Computed values

At the PET-OMat-S (machine-learned potential) level, orthorhombic Mn7FeNi8 (space group Fmmm, #69) shows an E_f of -0.05 eV per atom. At the MACE-MPA-0 (machine-learned potential) level, Sn2ZrHfO6 (space group Pmm2) shows an E_f of -2.60 eV per atom.